Computed values

crystal	case	theory	remark	result
a-SiO2 with an OH site density of 4.1 sites/nm²	inhibitor layer of (tert-butyl)(dimethylamino)dimethylsilane (bound by SiMe2(tBu)(NMe2) + H* → SiC6H15* + C2H7N), surface cell area 1.45 nm², 0.7 molecules nm⁻²	r2SCAN+rVV10	one patch of a glass that a learned potential made; the slab has a lower form	highest occupied level of the slab (relative to vacuum) -6.67 eV; lowest unoccupied level of the slab (relative to vacuum) -1.70 eV
Si(100)-(2×1), with one H on each dimer atom	etch step (*Si)2SiBr2 + HBr(g) → (*Si)SiBr3 + *SiH (HBr breaking the Si-Si back bond; once the site has reacted with 1 HBr), 1.18 nm² cell	r2SCAN+rVV10	its k-points omit Γ, so the gap may be too wide	highest occupied level of the slab (before the step, relative to vacuum) -5.41 eV; lowest unoccupied level of the slab (before the step, relative to vacuum) -3.68 eV
β-Si3N4(0001) slab capped with 6.0 OH/nm² and 6.0 NH/nm²	etch step (*N)SiF3 + HCl(g) → *NH + SiClF3(g) (HCl breaking the last Si-N back bond; once the site has reacted with 2 HF), cell area 1.50 nm²	r2SCAN+rVV10	one edge is a state of the slab's back; the reference surface relaxed to a lower form; the surface is metastable, as it has a lower form	highest occupied level of the slab (before the step, relative to vacuum) -6.73 eV; lowest unoccupied level of the slab (before the step, relative to vacuum) -2.12 eV; highest occupied level of the slab (after the step, with any gaseous product gone, relative to vacuum) -6.43 eV; lowest unoccupied level of the slab (after the step, with any gaseous product gone, relative to vacuum) -1.79 eV